Calculated properties

Calculations on an O vacancy near the interface of a-Al₂O₃ on In₂O₃(001) in the bixbyite (Ia-3) structure (7.3 Å into the bixbyite In2O3 from interface 1, at a site bonded to 4 In) with HSE06 (remark: one site in one model; one charge is only metastable; not converged with the cell's size; this method missed its lab check; includes rebonding) yield a vertical level above valence band of bixbyite In2O3 (charge +2 to +1) of 3.05 eV, a Franck-Condon shift in the final state of the +2 → +1 charge transition of 0.40 eV, a vertical level above valence band of bixbyite In2O3 (charge +1 to +2) of 1.92 eV, a Franck-Condon shift in the final state of the +1 → +2 charge transition of 0.74 eV and a total mass-weighted displacement, +2/+1 of 6.9 amu^½ Å.